Calculations on C8H6F3NO in P-1 with GW (G₀W₀@HSE06) yield a theoretical band gap of 6.53 eV.
With HSE06, we obtain for Al2As4Ra2Sr in C2/m (remark: doubtful: it includes the strain energy of another functional's geometry) a formation energy of -1.04 eV per atom.
Calculations on BaNb4O12Sr in P2/m (-1.2% biaxial strain parallel to (100)) with PET-OMat-S (machine-learned potential) yield a volume of 14.1 Å³ per atom.
With PET-OMAD-S (machine-learned potential), we obtain for CGe4Sn in Cm (remark: without LO-TO splitting) a highest zone-center phonon frequency of 593 cm⁻¹.
Calculations on CsNa2BiSe4 in I-42m with RS-DDH yield a theoretical band gap of 1.76 eV.
With PBEsol, we obtain for C12F8N4O2 in C2/m (remark: doubtful) a hole mass (harmonic mean over directions) of 4.165 m_e.
With HSE06, we obtain for CsHS in P2_1/m a mean distance from the S site to its first shell of neighbours of 1.343 Å.
With HSE06, we obtain for MgMn4Se2Te3 in I-4m2 (↑↓↑↓ spin stacking of (100) planes) a largest spin moment on one atom of 4.485 μB.